LAK predicts that an arsenic-for-carbon substitution (site 4 of 4) in C4GeSi3 [P3m1] (substitution level 1/16) (remark: doubtful: it includes the strain energy of another functional's geometry) has a ΔE_sub of 4.25 eV.
PET-MAD-S 1.6 (machine-learned potential) gives a silicon-for-aluminum substitution (site 2 of 4) in Ag2Al9Cu [P4/mmm] (substitution level 1/36) a ΔE_sub of 0.70 eV.